DFT results

formula; system; method; Hirshfeld spin population on the N,N'-diisopropylacetamidinato ligand
gaseous SiCl3(iPr-amd)⁻; doublet, anion of: trichloro(N,N'-diisopropylacetamidinato)silane; ωB97X-D3(BJ); 0.91